Simulation summary

At the rev-vdW-DF2 level, Sb substituting for Te in cinnabar-type CdTe (1 in 12) shows a theoretical ε(lowest unoccupied) − ε(highest occupied) of 0.000 eV.